- Au3 Ba1 Ga2 [P6/mmm]: r2SCAN ρλ figure of merit for c-axis transport 7.757 10⁻¹⁶ Ω m²